Computed values

Task: estimate the GGA-PBEsol result for the ledge along [1-12] on the (110)-oriented surface of Cu (copper) (Fm-3m) (single-layer height, without reconstruction) (remark: not checked against measurements; not resolved from the numerical error).
Answer: step-step repulsion strength A (energy per length A/w² at step spacing w) -18 meV Å

Task: estimate the GGA-PBEsol result for the {100}-microfaceted close-packed step (A step) on the (111) surface of Ni (nickel) (Fm-3m) (single-layer height, without reconstruction) (remark: not checked against measurements; fitted to a few narrow terraces).
Answer: step-step repulsion strength A (energy per length A/w² at step spacing w) 100 meV Å